Task: estimate the DFT-r2SCAN result for the (103) face of orthorhombic LaMg5Ga2 [Immm].
Answer: surface energy γ 0.9 J/m²

Q: What does r²SCAN+rVV10 give for the (110) face of monoclinic Sr3La(CN2)2F5 [Cm]?
A: The surface energy γ is 0.9 J/m².

Task: estimate the r²SCAN+rVV10 result for the (100) face of B2 ScAl [Pm-3m].
Answer: surface energy γ 1.8 J/m²

Q: What does r²SCAN+rVV10 give for the (010) face of monoclinic ZnSnSbAs [Cc]?
A: The surface energy γ is 0.7 J/m².